PtNiSi2 (Pmn21), -1.6% biaxial strain in the (100) plane
functional: GGA-PBE
distance from Ni to its farthest first-shell neighbor: 2.819 angstrom
lattice strain Δd/d0 of the (100) planes: 1.797 %

PdNiLi4As4 (C2/m, No. 12), -1% equibiaxial strain in (001)
functional: GGA-PBEsol
distance from Ni to its farthest first-shell neighbor: 2.712 angstrom
lattice strain Δd/d0 of the (001) planes: 0.447 %

PtNi3Si4 (Pmc21), +2% uniaxial strain along [100]
functional: GGA-PBE
distance from Ni to its farthest first-shell neighbor: 2.824 angstrom
average strain perpendicular to the loading direction: -0.789 %

Ag2NiSn (Pmmn)
functional: GGA-PBEsol
distance from Ni to its farthest first-shell neighbor: 2.959 angstrom

NiSi (Pmmn)
functional: GGA-PBE
distance from Ni to its farthest first-shell neighbor: 2.682 angstrom

NiPtGeSi (Pm, No. 6), -1% equibiaxial strain in (010)
functional: GGA-PBE
distance from Ni to its farthest first-shell neighbor: 2.904 angstrom
lattice strain Δd/d0 of the (010) planes: 1.177 %

Sn2NiCu4Ag (Amm2, No. 38), +1% equibiaxial strain in (100)
functional: GGA-PBEsol
distance from Ni to its farthest first-shell neighbor: 2.912 angstrom
lattice strain Δd/d0 of the (100) planes: -1.031 %

NiPd2PtSi4 (Pm, No. 6), +0.75% equibiaxial strain in (001)
functional: GGA-PBE
distance from Ni to its farthest first-shell neighbor: 2.515 angstrom
lattice strain Δd/d0 of the (001) planes: -0.812 %